We ran B2GP-PLYP-D3(BJ)//ωB97X-D3(BJ) on the gas-phase ion-pair formation e⁻ + Si(NMe2)3(OMe) → Si(NMe2)3⁺ + OCH3⁻ + e⁻ (remark: not checked against measurements) and found that its thermodynamic threshold energy at 0 K is 8.48 eV.

We ran rev-vdW-DF2 on r2SCAN+rVV10 geometries on one Ne atom in amorphous SiC:H dielectric whose H atomic fraction is 42% (represented by Si₄₀C₄₄H₆₀) (at the minimum-energy site of one simulation cell, centre 2.37 Å from the closest atom of the guest-free glass, closest contact Ne···H = 2.42 Å) (remark: not checked against measurements; the glass is a bond-switching model) and found that its dissolution energy (referenced to the free gas, negative if favorable) is -0.04 eV.

We ran HISS on interstitial H in a-InGaZnO₄ cooled at a rate of 270 K ps⁻¹ (Fermi energy at E_C, chemical potential set by ½H₂) (remark: a learned potential made the glass; not checked against measurements; some of its traps are shallow in r2SCAN, and may ionise in a larger cell) and found that its SD of E_form over sites (charge state -1) is 0.48 eV.

We ran PBE0-D3(BJ)//ωB97X-D3(BJ) on the gas-phase dissociative electron attachment e⁻ + IrCp(thf) → Ir(thf)⁻ (as loosely held pieces) + Cp (thf: tetrahydrofuran) (remark: not checked against measurements; a ground state's spin is unsure) and found that its thermodynamic threshold energy at 0 K is 2.27 eV.

When an isolated [21̄1̄0] nanowire with a diameter of 1.21 nm, made of WC (tungsten carbide) (space group P6̄m2) (32 atoms/cell, cell formula W₁₆C₁₆, 300 K, I ∥ wire axis) is calculated with DFT-r2SCAN (remark: not checked against measurements; magnetic here, unlike the bulk, perhaps spuriously; functionals differ widely on its moments; its moments gain little, and may vanish with more k-points), the conductance in the ballistic limit (Fermi energy shifted by -0.2 eV) is 7.04 G₀, the conductance in the ballistic limit (Fermi energy shifted by -0.1 eV) is 6.03 G₀, the conductance in the ballistic limit (Fermi energy shifted by +0.1 eV) is 7.29 G₀ and the conductance in the ballistic limit (Fermi energy shifted by +0.2 eV) is 6.95 G₀.

When an In atom (bonded to 6 O; 3.68 Å from the defect) at an O vacancy holding one H (charge -1; as H on metal; the missing O was bonded to 1 In, 1 Ga and 2 Zn; nearest metals Zn at 2.1 Å, In at 2.3 Å, Zn at 2.3 Å, Ga at 2.5 Å and Ga at 3.4 Å) in amorphous In-Ga-Zn oxide (In:Ga:Zn = 1:1:2) is calculated with DFT-r2SCAN (remark: not checked against measurements; a learned potential made the glass; metals trap two of the electrons, and in HSE06 such forms are almost never as stable as charge +1; includes a lasting rearrangement of the glass; without the cell's charged background, about 0.2 eV higher per unit of positive charge; with the core hole its sign may differ), the In 1s binding energy shift in the initial-state approximation, relative to the In mean in the pristine film is -0.21 eV and the initial-state chemical shift of the In 1s XPS binding energy from the same atom's defect-free value is 0.03 eV.

We ran transition-state theory on r2SCAN+rVV10 on the reaction Ru(tmm)(CO)3 → Ru(tmm)(CO)2* + CO (Ru(tmm)(CO)3 = tricarbonyl(trimethylenemethane)ruthenium) on amorphous Si3N4 with 4.3 F and 4.3 NH per nm² (1.16 nm² cell, gas at 10 Pa) (remark: this method missed its lab check on sticking probabilities; its edge-sharing tetrahedra may be unusually reactive; one patch of a glass that a learned potential made; the slab has a lower form; with estimated vibrations) and found that its Arrhenius activation energy for reaction from the adsorbed state (250 °C) is 1.87 eV, its log₁₀ of the Arrhenius prefactor for the surface reaction starting from the adsorbed state, in s⁻¹, at 250 °C is 13.3, its base-10 logarithm of the unimolecular rate constant from the adsorbed state in s⁻¹ at 250 °C is -4.7, its log10 of the backward rate constant (s⁻¹) at 250 °C is 8.1 and its base-10 logarithm of the reactive sticking coefficient, 250 °C is -16.4.

When the gas-phase reaction Ru(CH3)Cp(CO)2 → Ru(CH3)(CO)2 + Cp is calculated with a collision-limit estimate on ωB97M(2)//PBE0-D3(BJ) with Lindemann falloff (remark: not checked against measurements; far from the other functionals), the log10 of the upper-bound first-order rate constant (s⁻¹) at 300 °C under 100 Pa of N₂ is -21.1.

We ran DD-PBE0 on HSE06 geometries on a zinc substitutional neighboring a zinc substitutional (Zn(Si)–Zn(Si)) in Si (silicon) (charge +1, spin 1/2, about C2h symmetry, nucleus: Si with 4 Si at 2.34 to 2.36 Å, 2.34 Å from the atom with the most spin, mean of 4 alike) (remark: probably depends on the cell's size; sensitive to the k-mesh; the isotropic part lacks core polarization) and found that its ²⁹Si Fermi contact term is 2.39 MHz and its silicon-29 dipolar hyperfine coupling constant (A∥ − A_iso)/2 is -1.81 MHz.

We ran DD-RSH-CAM on a boron atom occupying a cerium lattice site (B(Ce)) in fluorite cerium dioxide and found that its d_NN(B–O) at q = +3 is 1.44 Å, its boron displacement from the lattice site in the +3 charge state is 1.05 Å, its d_NN(B–O) at q = -1 is 1.36 Å and its boron displacement from the lattice site in the -1 charge state is 1.47 Å.

We ran ωB97M-V/C-PCM//B3LYP-D4 on Si-H bond cleavage in Si(GeH₃)₂F-H (SiGe cluster model) by aqueous HF₂⁻ (3 extra explicit H2O, [etchant] = 1 M, associative alternative to the lowest pathway found) (remark: this method missed its lab check; rough, as a constrained structure stands in for a saddle) and found that its ΔG‡ at 25 °C (maximum rise in G from the reactants or any prior minimum) is 64.6 kJ/mol.

We ran scalar-relativistic r2SCAN on an isolated pair of neutral Se and Rh atoms (lowest electronic state found, relative to the separate atoms) (remark: not checked against measurements) and found that its pair potential V(r) at r = 1.3 Å is 38.43 eV, its pair potential V(r) at r = 1.4 Å is 22.55 eV, its pair potential V(r) at r = 1.5 Å is 12.40 eV, its pair potential V(r) at r = 1.6 Å is 6.000 eV, its pair potential V(r) at r = 1.8 Å is -0.627 eV and its pair potential V(r) at r = 2 Å is -2.952 eV.

When substitutional Cu at the Ni site 0.2 Å below the Al/Ni-terminated NiAl(110) surface is calculated with rev-vdW-DF2, the height h of Cu above the top atoms of the bare surface is -0.03 Å, the off-centre displacement of the copper atom is 0.17 Å, the shortest d(Cu–Al) is 2.54 Å, the shortest d(Cu–Ni) is 2.86 Å, the atoms-in-molecules (AIM) charge of copper is -1.02 e and the maximum host-atom displacement Δr_max is 0.06 Å.

When the tin interstitial (Snᵢ) in InP (indium(III) phosphide) (lowest-energy structure on the migration pathway) is calculated with DFT-HSE06 (remark: a rival form or path lies close; the same calculation in r2SCAN missed its lab check), the relaxation volume ΔV_rel of the +2 charge state, Fermi energy at the valence band edge is 35.6 Å3 and the relaxation volume in charge state +2 with the Fermi level at the conduction band minimum is 64.0 Å3.

When Ta2AlC MAX phase (space group P63/mmc) is calculated with LAK (remark: not checked against measurements), the A_FS (sum of spin-up and spin-down) is 21.6 Å⁻², the mean Fermi velocity v_F is 7.38 ×10⁵ m/s and the Fermi-level DOS per atom is 0.298 states/(eV atom).

We ran DFT-r2SCAN on H_i near the a-SiO₂/a-InGaZnO₄ interface (amorphous SiO₂ layer, 4.1 Å away from interface 2, bonded to 1 oxygen when the charge is +1 and to 1 silicon when it is -1) (remark: one site in one model; one charge is only metastable; the same calculation in HSE06 missed its lab check) and found that its (+1/0) charge transition level above the a-InGaZnO₄ VBM is 3.72 eV.